Calculated properties

1. Bi at the bcc Mo Σ3(110) twist grain boundary, Mo-site substitution at the site of greatest compression, GB area per solute 0.84 nm²: r²SCAN (remark: this method missed its lab check) dopant or impurity segregation energy, bulk Mo substitutional site as zero (negative if trapped) 0.11 eV